Calculated properties

Ti5Se4S2Cl8 (space group P3) | r²SCAN+rVV10 | net spin moment 0.0 μ_B/atom